First-principles data

trigonal Na2SrSe2 (P-3m1, No. 164)
functional: HSE
mean electron effective mass: 0.24 m_e

rhombohedral Sc6WO12 (R-3, No. 148), +1% uniaxial strain parallel to [1-100]
functional: r²SCAN
remark: doubtful
mean electron effective mass: 4.66 m_e

triclinic MgCdCoAs2O8 (P1, No. 1)
functional: GGA-PBEsol
remark: doubtful
mean electron effective mass: 7.35 m_e

triclinic C12H24N2Se2 (P-1, No. 2)
functional: PBEsol+D3(BJ)
mean electron effective mass: 3.27 m_e

tetragonal K2MnCl4Br2 (I4/mmm, No. 139), +1.2% uniaxial strain parallel to [001]
functional: DFT-LDA
mean electron effective mass: 0.66 m_e

orthorhombic Sc2O3 (scandium oxide) (Pbca, No. 61), under biaxial strain of +3.6% in the (100) plane, other dimensions fixed
functional: r²SCAN
mean electron effective mass: 2.82 m_e

monoclinic Li2CdGeS3Se (Cm, No. 8)
functional: PBEsol+D3(BJ)
mean electron effective mass: 0.22 m_e

ilmenite-type lithium niobate (R-3, No. 148)
functional: vdW-DF-cx
remark: doubtful
mean electron effective mass: 2.13 m_e

monoclinic C10H4Br2N4S4 (P2_1/c, No. 14), 2 GPa
functional: TASK
mean electron effective mass: 1.70 m_e

orthorhombic CBr4N2S3 (Pna2_1, No. 33), 1 GPa
functional: rVV10
remark: doubtful: two programs disagree under rVV10
mean electron effective mass: 4.93 m_e

rhombohedral ThOI2 (R3m, No. 160)
functional: MS0
mean electron effective mass: 0.71 m_e

tetragonal Mg4CdS4Te (I4/m, No. 87)
functional: r²SCAN
mean electron effective mass: 0.35 m_e

rhombohedral NaCdI3 (R-3, No. 148), +1% (0001) biaxial strain
functional: GGA-PBEsol
mean electron effective mass: 0.25 m_e

calcium ferrite-type CaAl2O4 (Pnma, No. 62), 8 GPa
functional: GGA-PBEsol
mean electron effective mass: 0.81 m_e

monoclinic WMoSSe3 (Pm, No. 6), +1.6% [010] uniaxial strain, lateral dimensions fixed
functional: r2SCAN+D3(BJ)
remark: doubtful
mean electron effective mass: 0.71 m_e

orthorhombic AlAsO4 (aluminum arsenate) (Cmcm, No. 63)
functional: BLYP
mean electron effective mass: 0.41 m_e

orthorhombic BiNO2F6 (Cmmm, No. 65)
functional: HSE06+D3
mean electron effective mass: 0.98 m_e

C6H6S6 (P21/c), +1.6% uniaxial strain along [010]
functional: HSE06+D3
mean electron effective mass: 1.55 m_e

monoclinic RbSeO2F (P2_1/m, No. 11)
functional: r²SCAN
remark: doubtful
mean electron effective mass: 1.16 m_e

orthorhombic C13H6F3I2N (P2_12_12_1, No. 19), 6 GPa
functional: HSE06+D3
mean electron effective mass: 2.72 m_e

orthorhombic CsKMg2BiSb (Aem2, No. 39)
functional: GGA-PBEsol
mean electron effective mass: 0.11 m_e

M-niobium pentoxide (I4/mmm, No. 139)
functional: r2SCAN+SOC
mean electron effective mass: 0.53 m_e
lab value: Nb2O5 (phase not stated): electron mass = 3 m_e (density-of-states)

KYHfTiO6 (F-43m), on the lattice of KLaHfTiO6
functional: TASK
mean electron effective mass: 0.62 m_e

triclinic C5H4N2O3Se2 (P-1, No. 2)
functional: TASK
mean electron effective mass: 2.95 m_e

C7H8N4Te (P21), -3% biaxial strain in the (010) plane
functional: r2SCAN+D3(BJ)
remark: doubtful
mean electron effective mass: 3.92 m_e

PbPtO3 (Cmcm)
functional: GLLB-SC
mean electron effective mass: 1.21 m_e

monoclinic C7H3F2N (P2_1/m, No. 11), 6 GPa
functional: r2SCAN+D3(BJ)-ATM
mean electron effective mass: 3.58 m_e

monoclinic HfZrTiS6 (Cm, No. 8)
functional: r2SCAN+D3(BJ)
remark: doubtful
mean electron effective mass: 0.77 m_e

triclinic C8H6N2O2Se4 (P-1, No. 2), +1.6% (100) biaxial strain
functional: DFT-LDA
remark: doubtful
mean electron effective mass: 0.72 m_e

Zn4HgS2Te3 (Cm)
functional: r²SCAN
mean electron effective mass: 0.12 m_e

CaAt2 (P-3m1), +1% biaxial strain in the (0001) plane
functional: LDA (VWN)
mean electron effective mass: 0.20 m_e

monoclinic BaC2 (barium carbide) (C2/m, No. 12)
functional: r²SCAN
mean electron effective mass: 0.57 m_e